optPBE-vdW gives CdAs2 (I4122) (-3% biaxial strain in the (110) plane) a ΔE vs. the undeformed cell of 14.64 meV atom⁻¹ and a direction-averaged in-plane stress σ_ip (positive for tension) of -2.980 GPa.

DFT (PBEsol) gives ScRh2Ni (P4/mmm) a density of electronic states g(E) within roughly 0.2 eV on either side of the Fermi level of 1.063 states/eV per atom, an average electron speed at the Fermi level of 3.416 10⁵ m/s, a modulus of rigidity (Hill average) of 88.46 GPa, a VRH-averaged elastic modulus E of 230.7 GPa, a C11 of 281.3 GPa and a C12 of 145.3 GPa.

r2SCAN meta-GGA predicts that intermetallic Zn2Ga (#164) has an average electron speed at the Fermi level of 12.76 10⁵ m/s, an isotropically averaged Drude plasma energy of 10.53 eV, an in-plane Drude plasma frequency of 11.39 eV, an intraband plasma energy for polarisation parallel to the c axis of 8.547 eV, a ⟨ρλ⟩ (orientational average) of 7.074 10⁻¹⁶ Ω m² and a basal-plane ρλ of 6.263 10⁻¹⁶ Ω m².

MACE-MPA-0 (machine-learned potential) gives intermetallic Pt5Ga (#12) a ΔE_f of -0.26 eV/atom.

r2SCAN meta-GGA predicts that hafnium tin zirconium carbide (HfSn3Zr4C2) (#69) has a min. optical phonon freq. at Γ (imag. as negative) of -183.4 cm⁻¹.

r2SCAN meta-GGA predicts that strontium gold silicide (SrAuSi) (#187) has an average volume per atom of 24.5 Å³/atom.

r²SCAN+D3(BJ) predicts that Be2Si2P3Sb (#5) (remark: doubtful: it includes the strain energy of another functional's geometry) has a ΔE_f of -0.28 eV/atom.

r²SCAN+D3(BJ) predicts that ZrTi2S5Se (#156) (remark: without LO-TO splitting) has a maximum zone-center phonon frequency (no LO-TO splitting) of 379 cm⁻¹.

optB86b-vdW gives GaSb-I (+0.8% (111) biaxial strain) a ΔE vs. the undeformed cell of 1.058 meV atom⁻¹ and a direction-averaged in-plane stress σ_ip (positive for tension) of 0.818 GPa.

DFT-LDA predicts that yttrium silver tin sulfide (YAgSn2S4) (#10) (remark: without LO-TO splitting) has a maximum zone-center phonon frequency (no LO-TO splitting) of 285 cm⁻¹.

HSE06 hybrid DFT predicts that YCuSSe (#35) (remark: without LO-TO splitting) has a maximum zone-center phonon frequency (no LO-TO splitting) of 328 cm⁻¹.

HSE03 predicts that Ti2VC2Si (#156) has a computed electronic band gap of 0.00 eV.

r2SCAN meta-GGA gives intermetallic Sr2Zn (#140) a ρ_0λ along c of 20.76 10⁻¹⁶ Ω m².

rVV10 gives sodium platinum iodide (Na2PtI6) (#148) a bulk modulus B of 18 GPa.

DFT-LDA predicts that Si-III (-0.5% (111) biaxial strain) has a ΔE vs. the undeformed cell of 0.591 meV atom⁻¹ and a direction-averaged in-plane stress σ_ip (positive for tension) of -1.013 GPa.

r2SCAN meta-GGA predicts that NaLiZnPbSe4 (Pc) (remark: without LO-TO splitting) has a maximum zone-center phonon frequency (no LO-TO splitting) of 325 cm⁻¹.